Computed values

BaAg2SiS2Te2 (C2) | HSE06 | cell volume per atom 28.1 Å3/atom
Ta2MoN3 (P-62c) | HSE06 | cell volume per atom 11.1 Å3/atom